{"formula": "YPd", "sg": "Pm-3m", "xc": "PBE", "volume [Å³/atom]": 21.8}
{"formula": "La₂Ga₃", "sg": "Cmcm", "xc": "PBEsol", "volume [Å³/atom]": 24.6}
{"formula": "CsPbOF", "sg": "P4/nmm", "case": "(001) surface", "xc": "r²SCAN+rVV10", "semilocal ionisation energy [eV]": 4.77, "semilocal electron affinity [eV]": 1.96}
{"formula": "Li2Hf4Tc3", "sg": "I4/mmm", "xc": "r²SCAN+rVV10", "net magnetic moment [μB/atom]": 0.00}
{"formula": "AcPd₂Pb", "sg": "Fm-3m", "xc": "r²SCAN+rVV10", "density [g/cm³]": 11.58, "energy above competing phases [meV/atom]": 160, "cohesive energy [eV/atom]": 4.56, "states at Fermi level [per eV per atom]": 0.85}
{"formula": "ordered Hf₀.₅Ti₀.₅Se₂", "sg": "P2/m", "xc": "optB86b-vdW", "formation energy [eV/atom]": -1.23}
{"formula": "Y₅Ni₂Pb", "sg": "I4/mcm", "xc": "r2SCAN", "volume [Å³/atom]": 25.0}
{"formula": "MgSnI₄", "sg": "P-31m", "xc": "r²SCAN+rVV10", "volume [Å³/atom]": 37.6}